Calculated properties

crystal & symmetry & case & theory & mean radial displacement of the defect's first coordination shell (positive outward) [Å] & max. displacement of host atoms [Å] \\
\hline
Rh$_2$Pt & Pnma & neutral Rh-on-Pt antisite defect, 24-atom host supercell & DFT-r2SCAN & -0.016 & 0.018 \\